SnGeSi in P3m1, Ga substituting for Sn (next to 3 Ge and 1 Si), 12.5% Ga
functional: r2SCAN
lattice constant a: 4.127 Å
lattice constant c: 10.24 Å
mean distance from the doped site to its 4 nearest neighbours: 2.436 Å
change in volume per atom: -2.184 %

Sn2SbBr in P-6m2
functional: PBEsol
lattice constant a: 4.258 Å
lattice constant c: 7.840 Å
density: 5.923 g/cm³
mean distance to the nearest neighbour: 3.096 Å
shortest distance between two atoms: 3.046 Å

FeCo6Pt7 in P4/mmm
functional: PBE
lattice constant a: 2.700 Å
lattice constant c: 26.14 Å

HfZrSi2O8 in I-4m2, Sb substituting for Si (site 1 of 2), 1 in 6
functional: PBEsol
lattice constant a: 6.631 Å
lattice constant c: 6.153 Å
mean distance from the doped site to its 4 nearest neighbours: 1.926 Å
change in volume per atom: 4.298 %

marcasite iron ditelluride, Co-for-Fe substitution, 12.5% Co
functional: r2SCAN
lattice constant a: 5.259 Å
lattice constant b: 6.242 Å
lattice constant c: 3.880 Å
mean distance from the doped site to its 6 nearest neighbours: 2.577 Å
change in volume per atom: 0.392 %

SnPtSe$_{4}$ in P2/m
functional: PBE+D3(BJ)
lattice constant a: 5.347 Å
lattice constant b: 3.820 Å
lattice constant c: 6.583 Å
density: 7.778 g/cm³
mean distance to the nearest neighbour: 2.567 Å
β of the conventional cell: 90.95 °

ordered Ta$_{0.5}$Nb$_{0.5}$C in P$\bar{6}$m2
functional: r2SCAN
lattice constant a: 3.696 Å
lattice constant c: 4.426 Å

Ti$_{3}$CN$_{2}$ in P$\bar{3}$m1
functional: PBE
lattice constant a: 3.025 Å
lattice constant c: 7.412 Å
density: 5.192 g/cm³
mean distance to the nearest neighbour: 2.128 Å
shortest distance between two atoms: 2.123 Å

zinc-blende magnesium selenide
functional: PBEsol
lattice constant a: 5.936 Å
density: 3.279 g/cm³
mean distance to the nearest neighbour: 2.571 Å
shortest distance between two atoms: 2.571 Å
expt.: MgSe (rock salt, Fm-3m): density 4.21 g/cm³

CoPtSi$_{2}$ in Pmc2$_{1}$, Cu-for-Co substitution, 1 in 8
functional: PBE
lattice constant a: 3.420 Å
lattice constant b: 5.937 Å
lattice constant c: 5.350 Å
mean distance from the doped site to its 10 nearest neighbours: 2.566 Å
change in volume per atom: 0.752 %

TiTaNbSi$_{6}$ in P2
functional: r2SCAN
lattice constant a: 4.769 Å
lattice constant b: 6.563 Å
lattice constant c: 4.752 Å
density: 6.313 g/cm³
mean distance to the nearest neighbour: 2.560 Å
mean distance from Nb to its 10 nearest neighbours: 2.694 Å

titanium orthosilicate in Cmmm, F-for-O substitution (next to 1 Si and 2 Ti), 6.25% F
functional: PBEsol
lattice constant a: 6.340 Å
lattice constant b: 6.289 Å
lattice constant c: 2.767 Å
mean distance from the doped site to its 3 nearest neighbours: 2.038 Å
change in volume per atom: 0.950 %

SnGeSTe in R3m, Sb-for-Te substitution, 1 in 7
functional: r2SCAN
lattice constant a: 4.081 Å
lattice constant c: 22.41 Å
mean distance from the doped site to its 3 nearest neighbours: 2.746 Å
change in volume per atom: 0.168 %

aluminium monosulfide, free-standing 2D crystal
functional: r2SCAN
lattice constant a: 3.578 Å
height between the outermost atoms: 4.664 Å

SnSi2C3 in Imm2
functional: PBE
lattice constant a: 3.242 Å
lattice constant b: 9.771 Å
lattice constant c: 4.626 Å

Ti$_{4}$AlN$_{5}$ in R$\bar{3}$m
functional: PBE
lattice constant a: 2.979 Å
lattice constant c: 36.70 Å